Computed values

crystal & space group & method & B$_{0}$ [GPa] \\
\hline
Mg$_{4}$Al$_{6}$O$_{13}$ & #217 & r²SCAN+rVV10 & 117 \\
Ca2PrRh & Cmcm & r2SCAN & 30 \\
Sc$_{3}$Ir$_{2}$ & #139 & r²SCAN+rVV10 & 104 \\
Y$_{5}$Zn$_{2}$ & #15 & r2SCAN & 34 \\
Ac4Ir6O19 & I23 & r2SCAN & 145 \\
SrCaNi(PO$_{4}$)$_{2}$ & #2 & r²SCAN+U & 86 \\
TaNb4Se2S2 & C2/m & r2SCAN & 133 \\
NaSnN & #186 & r²SCAN+rVV10 & 62 \\
FeCo2Sn3 & Pmma & r2SCAN & 102 \\
CdWN2 & P63/mmc & r2SCAN & 197 \\
Y5Si3 & P63/mcm & r2SCAN & 75 \\
MnPtSO$_{6}$ & #163 & r²SCAN+U & 156 \\
Heusler Cu$_{2}$ZrIn & - & PBEsol & 134 \\
Rh4Zn3As & P4/mmm & r2SCAN & 199 \\
Rb$_{2}$BaOsO$_{6}$ & #148 & r2SCAN & 63 \\
Al$_{3}$AsSe$_{3}$ & #8 & r2SCAN & 45 \\
Sc$_{4}$ZnS$_{2}$ & #63 & PBEsol & 90 \\
Sc$_{2}$ZrN$_{3}$ & #164 & r2SCAN & 229 \\
CsAu$_{2}$In$_{2}$ & #12 & r2SCAN & 22 \\
K2NiF4-type La$_{2}$CoO$_{4}$ & - & r2SCAN & 157 \\
Y$_{5}$InTe$_{4}$ & #87 & r²SCAN+rVV10 & 63 \\
Li$_{2}$SrSiO$_{4}$ & #152 & r2SCAN & 96 \\
alpha-Bi$_{4}$(P$_{2}$Se$_{6}$)$_{3}$ & - & r²SCAN+rVV10 & 25 \\
W$_{3}$Al$_{8}$ & #12 & r2SCAN & 164 \\